Simulation summary

Compound & Case & Theory & Remark & Result \\
\hline
the reaction Ru(C6H6)(chd)* → Ru(chd)* + C6H6* on Ru(10-15) precovered with 5.9 CO per nm² & 1.69 nm² cell, chd: 1,3-cyclohexadiene & RPBE//rev-vdW-DF2 & the barrier may be too high, as the path starts above the reactants' lowest state; any barrier to entering the layer is left out & transition-state energy referenced to the vapour-phase reactant 0.51 eV \\
the reaction MoO2(acac)2* → MoO2(CH3C(O)CC(CH3)O)(acac)* + H* on Mo(110) precovered with 9.1 NH per nm² & 1.75 nm² cell, acac: acetylacetonate & r²SCAN+rVV10//rev-vdW-DF2 & the same calculation in rev-vdW-DF2 missed its lab check on clean surfaces' barriers; the layer has a lower arrangement that the search missed; the layer rearranges into a higher form than its reference, and a lower one may exist; any barrier to entering the layer is left out & transition-state energy referenced to the vapour-phase reactant -4.68 eV \\
HCOOH(ad) → COOH(ad) + H(ad) on Cp/Rh(211) (Cp precoverage 1.7 × 10¹⁴ cm⁻²) & periodic surface cell of 1.78 square nanometres & RPBE//rev-vdW-DF2 & the barrier may be too high, as the path starts above the reactants' lowest state; the layer rearranges into a higher form than its reference, and a lower one may exist; the search may have missed a lower arrangement of the layer; any barrier to entering the layer is left out; the saddle is mainly another motion than the bond's breaking & transition-state energy referenced to the vapour-phase reactant 0.56 eV \\
hfac (hexafluoroacetylacetonate) H-loss step Ir(hfac)(CO)2* → Ir(CF3C(O)CC(CF3)O)(CO)2* + H* on Ir(211) precovered with 7.7 CO per nm² & 1.82 nm² cell, hfac: hexafluoroacetylacetonate & optB88-vdW//rev-vdW-DF2 & the same calculation in rev-vdW-DF2 missed its lab check on clean surfaces' barriers & transition-state energy referenced to the vapour-phase reactant 0.21 eV; transition-state energy relative to that on the clean surface, both referenced to the gas phase 2.69 eV \\